{"compound": "aqueous cleavage of the Si-H bond of Si(OSiH3)2(SiH3)-H (a cluster model of silicon's native oxide) by F⁻ with NH4⁺", "system": "microsolvated by 3 additional H2O, c(preassociated etchant) = 1 mol/L, associative path", "method": "LC-ωPBE-D3(BJ)/SMD//B3LYP-D4", "remark": "this method missed its lab check", "activation free energy at 25 °C (largest rise from the reactants or any earlier minimum) [kJ mol⁻¹]": 67.0, "per-bond log10 TST rate (rate in s⁻¹) for 1 M preassociated etchant at T = 25 °C": 1.0}